First-principles data

formula	symmetry	functional	result	lab value
Sc5SiS4	I4/m, #87	r2SCAN meta-GGA	density 3.46 g/cm³; energy above competing phases 2 meV/atom; cohesive energy 5.54 eV/atom; states at Fermi level 0.40 per eV per atom	-
spinel cadmium thioaluminate	-	r2SCAN meta-GGA	density 3.58 g/cm³; energy above competing phases 23 meV/atom; cohesive energy 4.01 eV/atom	density 3.65 g/cm³ (spinel, high-pressure phase, made at 4.5 GPa and 400 C, X-ray density)
Sr4FeIrO8	Cmmm, #65	r2SCAN meta-GGA	density 6.25 g/cm³; energy above competing phases 6 meV/atom; cohesive energy 5.34 eV/atom	-
Cd2ZnTe3	Cc, #9	r2SCAN+rVV10	density 5.77 g/cm³; energy above competing phases 4 meV/atom; cohesive energy 2.49 eV/atom	-
Ta2TeSe2	P2_1/m, #11	r2SCAN+rVV10	density 9.98 g/cm³; energy above competing phases -1 meV/atom; cohesive energy 5.65 eV/atom; states at Fermi level 0.37 per eV per atom	-
Ti4NbC3N2	R-3m, #166	r2SCAN meta-GGA	density 5.73 g/cm³; energy above competing phases 10 meV/atom; cohesive energy 7.07 eV/atom; states at Fermi level 0.29 per eV per atom	-
Zr4RhGa	I422, #97	r2SCAN meta-GGA	density 7.47 g/cm³; energy above competing phases 12 meV/atom; cohesive energy 5.72 eV/atom; states at Fermi level 0.69 per eV per atom	-
La3YTi4O14	R-3m, #166	r2SCAN meta-GGA	density 5.53 g/cm³; energy above competing phases 50 meV/atom; cohesive energy 6.98 eV/atom	-
HfPd5Ge	P4/mmm, #123	r2SCAN meta-GGA	density 11.61 g/cm³; energy above competing phases -13 meV/atom; cohesive energy 5.13 eV/atom; states at Fermi level 0.20 per eV per atom	-
LaTaSi3	P63/mmc	r2SCAN meta-GGA	density 6.92 g/cm³; energy above competing phases 15 meV/atom; cohesive energy 5.82 eV/atom; states at Fermi level 0.48 per eV per atom	-
Hf2Hg	I4/mmm, #139	r2SCAN+rVV10	density 14.57 g/cm³; energy above competing phases -36 meV/atom; cohesive energy 4.93 eV/atom; states at Fermi level 0.69 per eV per atom	-
KLiSe	P4/nmm	r2SCAN meta-GGA	density 2.84 g/cm³; energy above competing phases -48 meV/atom; cohesive energy 3.06 eV/atom	-
IrSb2	P2_1/c, #14	r2SCAN+rVV10	density 10.90 g/cm³; energy above competing phases -87 meV/atom; cohesive energy 4.83 eV/atom	density 10.98 g/cm³ (300 K)
Pd2InTe	P-6m2	r2SCAN meta-GGA	density 9.13 g/cm³; energy above competing phases 31 meV/atom; cohesive energy 3.68 eV/atom; states at Fermi level 0.50 per eV per atom	-
GeS2	I-42d	rev-vdW-DF2	density 3.20 g/cm³; energy above competing phases -81 meV/atom	GeS2 (orthorhombic, Fdd2): density 2.94 g/cm³ (287 K)
NbFeSi	Pnma, #62	r2SCAN+rVV10	density 7.11 g/cm³; energy above competing phases -54 meV/atom; cohesive energy 6.08 eV/atom; states at Fermi level 0.60 per eV per atom	-